Simulation summary

Within HSE06, P on Si's site next to a vacancy of Si in 4H-SiC [P63mc] (remark: P_Si–v_Si(+1) can rearrange into a lower defect; P_Si–v_Si can rearrange into a lower defect; another spin is within 0.1 eV) is found to have a net magnetic moment of the defect with charge +1 of 0 Bohr magnetons.